Calculated properties

the aqueous cleavage of the Hf-N bond of Hf(NH2)3-NHHf(NH2)3 (a cluster model of a nitrogen-rich nitride of Hf) by HF2⁻ (3 additional explicit water molecules, 1 M etchant, pathway in which the metal first binds the incoming group) was studied in r2SCAN-D4/SMD//B3LYP-D4 (remark: this method missed its lab check; includes the metal's uptake of water; the metal may hold too few waters; forms with a further bridge, which can be much lower, were left out), where its relative Gibbs energy of the pre-reactive complex (25 °C, separated reactants as zero) equals -326.5 kJ mol⁻¹, its G(first intermediate) − G(separated reactants) at 25 °C (intermediate with the bond intact and a new non-water group on the metal) equals -392.3 kJ mol⁻¹, its Gibbs energy of the Hf–F bond-forming transition state (TS2) at 25 °C measured from the reactants at infinite separation equals -346.6 kJ mol⁻¹, its Gibbs energy of the 2nd intermediate with respect to the infinitely separated reactants at 25 °C (bond retained, new group other than water coordinated to the metal) equals -413.5 kJ mol⁻¹, its Gibbs free energy of TS3 (H transfer) relative to the separated reactants at 25 °C equals -406.6 kJ mol⁻¹ and its IM3 free energy (ΔG) measured from the separate reactants at 25 °C with a new group other than water attached to the metal before bond cleavage equals -417.6 kJ mol⁻¹.
the aqueous oxidation of the Si-C bond of SiF3-CH3 (a cluster model of a low-k organosilicate) by peracetic acid (3 further explicit waters, etchant at 1 mol/L, multistep oxidation) was studied in r2SCAN-D4/SMD//B3LYP-D4 (remark: this method missed its lab check), where its relative Gibbs energy of the pre-reactive complex (25 °C, separated reactants as zero) equals 23.8 kJ mol⁻¹, its Gibbs energy of the first transition state relative to the separated reactants (2 Si-O bonds form and H transfer, 25 °C) equals 75.0 kJ/mol, its Gibbs energy of the addition intermediate at 25 °C measured from the isolated reactants equals 44.9 kJ mol⁻¹, its Gibbs energy of the second transition state relative to the separated reactants (C-O forms, Si-C breaks and O-O breaks, 25 °C) equals 76.5 kJ/mol and its relative free energy of the product complex (PC) at 25 °C, with the sum of the isolated reactants set to zero equals -306.9 kJ mol⁻¹.
Within DLPNO-CCSD(T)/CBS//B3LYP-D4 plus ωB97M-V/SMD solvation, aqueous-phase Si–N bond breaking by HF in silicon nitride modeled by the Si(NHSiH₃)₃-NH₂ cluster (microsolvated by 3 extra waters, 1 mol/L etchant, associative route) (remark: this method missed its lab check) is found to have a relative Gibbs energy of the pre-reactive complex (25 °C, separated reactants as zero) of 6.8 kJ mol⁻¹, a ΔG‡(TS1) vs. separated reactants (Si–F formation, 25 °C) of 23.2 kJ mol⁻¹, a Gibbs energy of the addition intermediate at 25 °C measured from the isolated reactants of -42.8 kJ mol⁻¹, a relative free energy of TS2 at 25 °C (Si-N cleavage, separated reactants taken as zero) of -20.0 kJ mol⁻¹ and a relative free energy of the product complex (PC) at 25 °C, with the sum of the isolated reactants set to zero of -44.5 kJ mol⁻¹.
the GeH₂(SiH₃)-SiH₃ + HF₂⁻ + NH₄⁺ reaction (aqueous, Ge-Si cleavage, SiGe cluster model) (microsolvated by 3 additional H2O, c(preassociated etchant) = 1 mol/L, direct path without an adduct) was studied in PBE0-D3(BJ)/SMD//B3LYP-D4 (remark: this method missed its lab check), where its relative Gibbs energy of the pre-reactive complex (25 °C, separated reactants as zero) equals 25.0 kJ mol⁻¹, its free-energy barrier from the separated reactants for Ge–F bond formation and Ge–Si bond cleavage with hydrogen transfer at 25 °C equals 165.9 kJ mol⁻¹ and its relative free energy of the product complex (PC) at 25 °C, with the sum of the isolated reactants set to zero equals 47.3 kJ mol⁻¹.
the aqueous cleavage of the Si-F bond of Si(OSiH3)2(OH)-F (a cluster model of fluorinated SiO2) by OH⁻ (microsolvated by 3 extra waters, 1 mol/L etchant, associative route) was studied in ωB97M-V/SMD//B3LYP-D4 (remark: this method missed its lab check), where its relative Gibbs energy of the pre-reactive complex (25 °C, separated reactants as zero) equals -29.0 kJ mol⁻¹, its Gibbs energy change at 25 °C on going from the separated reactants to transition state 1 (Si-O formation accompanied by 2 H transfers) equals 32.3 kJ mol⁻¹, its Gibbs energy of the addition intermediate at 25 °C measured from the isolated reactants equals -26.6 kJ mol⁻¹, its relative free energy of TS2 at 25 °C (Si-F cleavage, separated reactants taken as zero) equals -18.4 kJ mol⁻¹ and its relative free energy of the product complex (PC) at 25 °C, with the sum of the isolated reactants set to zero equals -34.0 kJ mol⁻¹.
Within r2SCAN-D4/SMD//B3LYP-D4, HF₂⁻-mediated Ga–N bond breaking in aqueous [Ga(OH)₃–NH₂]⁻ (cluster model for GaN under alkaline conditions) (3 additional explicit water molecules, 1 M etchant, pathway in which the metal first binds the incoming group) (remark: this method missed its lab check; continuum solvation is poor at so high a charge; includes the metal's uptake of water; the metal may hold too few waters) is found to have a relative Gibbs energy of the pre-reactive complex (25 °C, separated reactants as zero) of -46.5 kJ mol⁻¹, a ΔG‡(TS1) vs. separated reactants (Ga–F formation, 25 °C) of -29.0 kJ mol⁻¹, a Gibbs free energy of the intermediate (bond intact, new non-water ligand on the metal) relative to the separated reactants at 25 °C of -58.3 kJ mol⁻¹, a relative free energy of TS2 at 25 °C (Ga-N cleavage, separated reactants taken as zero) of -38.2 kJ mol⁻¹ and a relative free energy of the product complex (PC) at 25 °C, with the sum of the isolated reactants set to zero of -45.7 kJ mol⁻¹.
Within DLPNO-CCSD(T)/CBS//B3LYP-D4 plus ωB97M-V/SMD solvation, aqueous-phase Si–N bond breaking by HF in silicon nitride modeled by the Si(NH₂)(OH)₂-NHSiH₃ cluster (microsolvated by 3 extra waters, 1 mol/L etchant, associative route) (remark: this method missed its lab check) is found to have a relative Gibbs energy of the pre-reactive complex (25 °C, separated reactants as zero) of 4.7 kJ mol⁻¹, a ΔG‡(TS1) vs. separated reactants (Si–F formation, 25 °C) of 23.2 kJ mol⁻¹, a Gibbs free energy of the first intermediate (adduct) relative to the separated reactants at 25 °C of -48.3 kJ mol⁻¹, a Gibbs free energy of the second intermediate (adduct) relative to the separated reactants at 25 °C of 18.3 kJ mol⁻¹, a free energy of adduct intermediate IM3 with respect to the isolated reactants at 25 °C of -8.0 kJ mol⁻¹ and a Gibbs free energy of the fourth transition state (Si-N bond cleavage) relative to the separated reactants at 25 °C of 1.0 kJ mol⁻¹.
HF-induced Ge-H cleavage in GeH(GeH₃)₂-H (Ge cluster model, aqueous) (reactants plus 2 explicit H2O, etchant conc. 1 M, direct non-adduct route) was studied in PBE0-D3(BJ)/SMD//B3LYP-D4 (remark: this method missed its lab check), where its relative Gibbs energy of the pre-reactive complex (25 °C, separated reactants as zero) equals 23.7 kJ mol⁻¹, its activation free energy ΔG‡ for Ge–H scission with Ge–F bond formation and H transfer at 25 °C (referenced to infinitely separated reactants) equals 147.2 kJ mol⁻¹ and its relative free energy of the product complex (PC) at 25 °C, with the sum of the isolated reactants set to zero equals 27.9 kJ mol⁻¹.